At the AFQMC on cohesion (against r2SCAN) level, orthorhombic B4 N2 O3 (space group No. 44) shows a correction by AFQMC to the cohesive energy of -0.04 eV per atom.
According to r2SCAN meta-GGA, LiAuF4 (space group P21/c) has a net moment of 0.00 μB/atom.
At the r2SCAN meta-GGA level, monoclinic Ca2 F7 Y1 (space group No. 15) shows a net moment of 0.00 μB/atom.
At the r2SCAN meta-GGA level, TlPF6 (space group Pa-3) shows a calculated least direct gap of 6.87 eV.